DFT results

Ba₂MoO₄ (space group I4/mmm) by r²SCAN => calculated density 6.57 g/cm3, decomposition energy (negative if stable) -9 meV/atom, cohesive energy 5.70 eV/atom, N(EF) 0.20 per eV per atom